DFT results

With r2SCAN, we obtain for migration of the Ni interstitial in Hf (space group P6₃/mmc) (remark: this method missed its lab check; a lower path may be missing) a maximum saddle-point energy along the path, referenced to the guest atom on a substitutional site of 0.82 eV.